Computed values

At the DFT-PBE level, In7As6Sb (I-4m2) shows a calculated HOMO-LUMO gap of 0.000 eV.
At the RPBE level, Si_C in a sheet of C (3.12% Si) shows a calculated HOMO-LUMO gap of 0.156 eV.